Ru(0001) slab with an ordered (2×2) overlayer of O adatoms in threefold hcp positions (¼ monolayer), surface Ru atom (bonded to 9 Ru, and to N of the adsorbate; 1.1 Å below the adsorbate-free surface's top heavy atom; one of 2 alike) beside intact adsorbed Hf(NMe2)4, coverage 0.99 per nm²
functional: r²SCAN+rVV10
length of the shortest ruthenium–ruthenium bond: 2.65 Å
largest bonded Ru–Ru distance: 2.76 Å
Ru(surface)-N(adsorbate) bond distance: 2.26 Å